Simulation summary

DFT-r2SCAN predicts that Zr2Pd3Si4 [Cmce, orthorhombic] has an average QTAIM atomic volume of Zr of 14.4 Å3, an average QTAIM atomic volume of Pd of 17.7 Å3 and an average QTAIM atomic volume of Si of 14.4 Å3.